First-principles data

Calculations on amorphous Hf65Ba35 oxide with r²SCAN (remark: a learned potential made the glass) yield a static relative permittivity ε_r of 17.7.